Compound; Symmetry; Case; Method; Remark; Highest zone-center phonon frequency [cm⁻¹]
ordered Cd0.5Zn2.5Sb2; #111; -; PET-OMat-S (machine-learned potential); without LO-TO splitting; 157
Ga2AlPAs2; I-4m2; +3% biaxial strain in the (001) plane; PBE; without LO-TO splitting; 358
RbBe2BO3F2; #155; -; PBEsol; without LO-TO splitting; 1291
cristobalite-type BAsO4; #82; ε_biax = +2% in the (110) plane; PBEsol; without LO-TO splitting; 940
MgLu2O4; I4/mmm; -; MACE-MPA-0+D3(BJ) (machine-learned potential); without LO-TO splitting; 921
GaAlAsSb; #160; ε_biax = +2% in the (0001) plane; PET-OMat-S (machine-learned potential); without LO-TO splitting; 341
LaOBiS2; #129; under uniaxial strain of +1.5% in the [110] direction, other dimensions fixed; r2SCAN+rVV10; without LO-TO splitting; 498
AsSbI6; #146; -; PET-MAD-S 1.6+D3(BJ) (machine-learned potential); without LO-TO splitting; 185